Computed values

With r²SCAN+U, we obtain for TaWO₅ (space group C2/c) a mean local plus induced spin moment per W atom of 1 μB. With r2SCAN meta-GGA, we obtain for wurtz-kesterite Ag₂FeSiS₄ a mean local plus induced spin moment per Fe atom of 4 μB. Calculations on YV₂Ir₂ (space group I4/mmm) with r2SCAN meta-GGA (remark: With all its spins parallel, the crystal lies 7.7 meV per spin above this order in r2SCAN, which is far less than in the model. So its spins don't follow the model, and none of these values can be relied on) yield a mean local plus induced spin moment per V atom of 0.59 μB. Calculations on Sr₃Fe₂O₅ (space group Cmmm) with r2SCAN meta-GGA yield a mean local plus induced spin moment per Fe atom of 3.88 μB. With r²SCAN+U+rVV10, we obtain for TlSrMnCl₅ (space group C2/c) a mean local plus induced spin moment per Mn atom of 5 μB. With r²SCAN+U, we obtain for NaVH₃BP₂O₁₀ (space group C2/c) a mean local plus induced spin moment per V atom of 2 μB. With r²SCAN+U, we obtain for Na₃VF₆ (space group P2₁/c) a mean local plus induced spin moment per V atom of 2 μB. With r2SCAN meta-GGA, we obtain for Y₃Sc₃CoIn₂ (space group P6̄2m) a mean local plus induced spin moment per Co atom of 2.13 μB. Calculations on Cu₂NiSe₄ (space group P1̄) with r2SCAN meta-GGA yield a mean local plus induced spin moment per Ni atom of 0.57 μB. Calculations on CoPtSbO₆ (space group P3̄1c) with r2SCAN meta-GGA yield a mean local plus induced spin moment per Co atom of 3.99 μB. With r2SCAN meta-GGA, we obtain for Sr₄Fe₃MoO₁₂ (space group Im3̄m) a mean local plus induced spin moment per Fe atom of 4.55 μB. With r2SCAN meta-GGA, we obtain for ScCo₂NiB (space group P4/mmm) a mean local plus induced spin moment per Co atom of 0.90 μB. With r2SCAN meta-GGA, we obtain for SrFeIrP₂ (space group I4̄m2) (remark: With all its spins parallel, the crystal lies 6.1 meV per spin above this order in r2SCAN, which is far less than in the model. So its spins don't follow the model, and none of these values can be relied on) a mean local plus induced spin moment per Fe atom of 1.99 μB. With r2SCAN meta-GGA, we obtain for Zn2FeV3O8 (space group R-3m) a mean local plus induced spin moment per Fe atom of 4.67 μB and a mean local plus induced spin moment per V atom of 1.89 μB. Calculations on Rb₂MoBr₂F₄ (space group I4/mmm) with r²SCAN+U+rVV10 yield a mean local plus induced spin moment per Mo atom of 2 μB. With r2SCAN meta-GGA, we obtain for NbMn₄P₂ (space group P4₂/mnm) (remark: With all its spins parallel, the crystal lies 71 meV per spin above this order in r2SCAN, which is far less than in the model. So its spins don't follow the model, and none of these values can be relied on) a mean local plus induced spin moment per Mn atom of 2.12 μB.